First-principles data

At the r²SCAN level, Ti5N6 (C2/m) shows a ρ of 4.86 g/cm^3, a cohesive energy E_c of 6.53 eV atom⁻¹ and a DOS at the Fermi level of 0.294 per eV per atom. At the r²SCAN level, AlReO4 (P2/c) shows a ρ of 8.06 g/cm^3, a ΔE vs. competing phases of 75 meV atom⁻¹ and a cohesive energy E_c of 6.05 eV atom⁻¹. According to r2SCAN+U+rVV10, (H3O)PbFe5(HSO4)6(SO4)6 (P1) has a ρ of 3.03 g/cm^3 and a ΔE vs. competing phases of 16 meV atom⁻¹. At the r²SCAN level, NaCa4B3N6 (R-3m) shows a ρ of 2.54 g/cm^3, a ΔE vs. competing phases of -38 meV atom⁻¹ and a cohesive energy E_c of 5.35 eV atom⁻¹. At the r²SCAN level, Ba2CaMoO6 (I4/m) shows a ρ of 5.70 g/cm^3, a ΔE vs. competing phases of -49 meV atom⁻¹ and a cohesive energy E_c of 5.82 eV atom⁻¹. When Cd(OH)2 (Cm) is measured, the density is 4.81 g/cm³ (γ, monoclinic Im, powder, directly measured density, not X-ray). According to r²SCAN, Cd(OH)2 (Cm) has a ρ of 4.87 g/cm^3, a ΔE vs. competing phases of -27 meV atom⁻¹ and a cohesive energy E_c of 3.44 eV atom⁻¹. At the r²SCAN level, ScHf2ZrC2N2 (Pmma) shows a ρ of 9.33 g/cm^3, a ΔE vs. competing phases of 16 meV atom⁻¹, a cohesive energy E_c of 7.52 eV atom⁻¹ and a DOS at the Fermi level of 0.15 per eV per atom. According to r²SCAN, Sc4V6C9 (Cm) (no spin) has a ρ of 4.89 g/cm^3, a cohesive energy E_c of 6.51 eV atom⁻¹ and a DOS at the Fermi level of 0.30 per eV per atom. According to r2SCAN+rVV10, AgCuAl2S4 (I-4) has a ρ of 3.76 g/cm^3, a ΔE vs. competing phases of 15 meV atom⁻¹ and a cohesive energy E_c of 4.31 eV atom⁻¹. According to r²SCAN, W7Tc5Zn2Si22 (Cmmm) has a ρ of 8.81 g/cm^3, a ΔE vs. competing phases of 19 meV atom⁻¹, a cohesive energy E_c of 5.73 eV atom⁻¹ and a DOS at the Fermi level of 0.13 per eV per atom. At the r²SCAN level, AlTi6O3 (R-3m) shows a ρ of 4.81 g/cm^3, a cohesive energy E_c of 5.81 eV atom⁻¹ and a DOS at the Fermi level of 0.32 per eV per atom. At the r²SCAN level, ordered Sr0.8Ca0.2O (C2/m) shows a ρ of 4.74 g/cm^3, a ΔE vs. competing phases of 19 meV atom⁻¹ and a cohesive energy E_c of 5.34 eV atom⁻¹.